[dielectric-dependent r2SCAN hybrid on r2SCAN geometries] Ge (#227), Fe on an interstitial site at the Shockley partial with a 90° angle between Burgers vector and dislocation line, Burgers vector 1/6⟨112⟩, line along ⟨110⟩, glide plane (111), core structure: glide set, with the double-period reconstruction, one defect per 16.1 Å of line (remark: the same calculation in r2SCAN missed its lab check in Si; an electronic state is unsure): binding energy to the dislocation (positive if they attract, charge +1) = 0.41 eV
[TASK] interstitial O near the interface of amorphous Al2O3 on amorphous InGaZnO4, 6.0 Å into the amorphous InGaZnO4 from interface 2, bonded to 2 O at charge +2, bonded to 1 Ga + 3 In + 1 Zn at charge -2 (remark: one site in one model; a metastable level in HSE06; the defect moves or rebonds away from this site; the same calculation in HSE06 missed its lab check): transition level above valence band of amorphous InGaZnO4 (0/-1) = 1.16 eV
[RPBE on rescaled r2SCAN geometries] Pd (#225), bound vacancy–helium pair, 12 Pd neighboring He, counting the cost of forming the vacancy, relative to gas-phase He (remark: not checked against measurements; run without spin, though r2SCAN would give the crystal moments): solution energy (without zero-point energy) = 2.19 eV, solution energy (with zero-point energy from r2SCAN) = 2.26 eV
[DFT (r2SCAN)] a-In–Ga–Zn–O with cation ratio In:Ga:Zn = 1:1:4, H atom (of a hydroxyl; nearest O at 0.986 and 1.82 Å; its O has Ga at 1.87 Å (which has 4 O), Zn at 2.10 Å (4 O), Zn at 2.25 Å (4 O)) at interstitial H (charge -1; as a hydroxyl; nearest metals Ga at 2.4 Å, Ga at 2.6 Å, Ga at 2.6 Å, Zn at 2.7 Å and Zn at 2.8 Å) (remark: such values missed their lab check, which had only other elements; a learned potential made the glass; it may ionize in a larger cell; metals trap two of the electrons, and in HSE06 such forms are almost never as stable as charge +1; includes a lasting rearrangement of the glass): quadrupole coupling C_Q of ²H = 0.226 MHz, field-gradient asymmetry η = 0.08
[optB86b-vdW] a parallel bilayer of MoGe2N4 sliding from AbBcBbA BcCaCcB to AbBcBbA CaAbAaC stacking, sites lettered from the bottom, anions in capitals (remark: the same calculation in r2SCAN+rVV10 missed its lab check): width of a shear domain wall (Frenkel-Kontorova model) = 6.11 nm
[HSE06 on r2SCAN geometries] a-In–Ga–Zn–O with cation ratio In:Ga:Zn = 3:2:1, 12 Zn atoms, no defects, quench #3 (remark: such values missed their lab check; a learned potential made the glass): mean size of the quadrupole coupling C_Q of ⁶⁷Zn (over all) = 21.7 MHz, mean size of the quadrupole coupling C_Q of ⁶⁷Zn (over the 9 bonded to 4 O) = 24.2 MHz, mean size of the quadrupole coupling C_Q of ⁶⁷Zn (over the 3 bonded to 5 O) = 14.1 MHz
[DFT (r2SCAN)] polar o-HfO2 co-doped on the cation sublattice with Sr (6.25%) and Nb (12.5%), σ = 0, single SQS configuration, Hf26Nb4Sr2O64 (remark: not checked against measurements): calculated band gap (counting any defect levels) = 3.45 eV
[RPBE on r2SCAN+rVV10 geometries] tetragonal P4mm PbZr0.5Ti0.5O3(001) ferroelectric capacitor with Ni(001) electrodes under short-circuit boundary conditions, 16 cation planes thick, ending in (Zr,Ti)O2 below and PbO above, ordered alloy, fcc Ni strained to fit the film, single domain, at the bottom electrode (remark: the same calculation in r2SCAN+rVV10 missed its lab check; an interface reacted; carriers spilled into the film in r2SCAN+rVV10, so barriers and fields reflect a pinned band edge, not the interface; includes any change in the interface's bonding): change in the electron barrier on polarization switching (pointing away from the electrode minus toward it) = 1.55 eV
[r2SCAN molecular dynamics] W(100) without adsorbates, one impact of a neutral 25 eV He atom, θ = 0° from the surface normal, impact parameters b1 = 1.86 Å and b2 = 1.91 Å (both top-layer W), T_slab = 0 K, depth = 0 at the topmost host atom, negative above (remark: one trajectory, not a mean): kinetic energy of the slab (at 276.2 fs) = 6.77 eV
[DFT (r2SCAN)] m-HfO2, Nb_{Hf}–Sr_{Hf} center, most stable geometry for each charge state (remark: the pair may not be bound; not checked against measurements): relaxation volume (charge -3, Fermi level at the valence band top) = 18.8 Å³, relaxation volume (charge -3, Fermi level at the conduction band bottom) = 16.2 Å³
[DFT (r2SCAN)] MgF2 (#136), rutile-type, pulled along [001] with all other stress components at zero: distance between the Mg-F neighbours that the load stretches most (at 12.5% tensile strain) = 2.103 Å, distance between the Mg-F neighbours that the load stretches most (at 15% tensile strain) = 2.130 Å, distance between the Mg-F neighbours that the load stretches most (at 17.5% tensile strain) = 2.158 Å
[HSE06-D3(BJ)//r2SCAN+rVV10] 4H-SiC(000-1) surface with each topmost C atom terminated by one H atom, etch step (*Si)CH3 + *Si-H → *Si-*Si + CH4(g) (CH4 leaving, with a neighbour's H; once the site has reacted with 2 H2), in-plane cell area of 0.98 nm² (remark: may include the relief of strain in an etched pit; on the hexagonally stacked one of this polytype's two terraces; other bonds change too): calculated gap of the thin slab with its surface states (after the step, with any gaseous product gone) = 3.03 eV, highest occupied level of the slab (after the step, with any gaseous product gone, relative to vacuum) = -4.13 eV, lowest unoccupied level of the slab (after the step, with any gaseous product gone, relative to vacuum) = -1.11 eV
[r2SCAN+rVV10//rev-vdW-DF2] SiH2Cl adsorbed on the Co/Si-terminated (100) surface of CoSi at an acetylacetonate precoverage of 2.6 nm⁻², 1.56 nm² cell, acac: acetylacetonate (remark: the same calculation in rev-vdW-DF2 missed its lab check on clean surfaces; the slab's lower magnetic state isn't used): formation energy (against SiH4(g), HCl(g) and H2(g)) = -1.74 eV
[DFT (r2SCAN)] interstitial Cl in amorphous In-Ga-Zn oxide (In:Ga:Zn = 1:4:1), at a site where it rests at charge -1 as a chloride ion, with Cl bonded to Zn at 2.50 Å, In at 2.60 Å, Zn at 2.66 Å, Fermi level at the conduction band minimum, against ½Cl2 (remark: a learned potential made the glass; not checked against measurements; one site in one model): formation energy (charge -1) = -1.05 eV
[harmonic transition-state theory on optB88-vdW//rev-vdW-DF2] the reaction Al(CH3CH(CH2)CH3)2(dmap)* → Al(CH3CH(CH2)CH3)2* + dmap* on Al-terminated Ni2Al3(10-11), dmap: 1-dimethylamino-2-propoxide (remark: the same calculation in rev-vdW-DF2 missed its lab check on barriers): log10 of the forward rate constant in s⁻¹ (200 °C) = 6.8, log10 of the forward rate constant in s⁻¹ (300 °C) = 8.0, log10 of the forward rate constant in s⁻¹ (400 °C) = 8.8, log10 of the backward rate constant in s⁻¹ (300 °C, per site at unit coverages) = 5.2, log10 of the reaction probability per collision from the gas (300 °C) = 0.0
[rev-vdW-DF2//r2SCAN+rVV10] amorphous-state AlOF, ligand transfer F* + Hhfac → hfac* + HF, which hands hfac to a top Al atom (originally bonded to 4 F and 2 O), cell area 1.39 nm² (remark: not checked against measurements; one site of one small amorphous model; the starting site has a lower form): adsorption energy before reaction (negative if bound) = -1.20 eV, reaction energy (from the separated reactants to the separated products) = 0.23 eV